First-principles data

HfF3 adsorbed on Si-terminated HfSi(210) (axes b < c < a); rev-vdW-DF2; shortest Hf–Si bond length between adsorbate and surface: 2.68 Å; shortest adsorbate-surface Hf-Hf bond length: 3.32 Å; shortest F–Hf bond length between adsorbate and surface: 2.21 Å; max. Hf-F bond length (adsorbate): 2.05 Å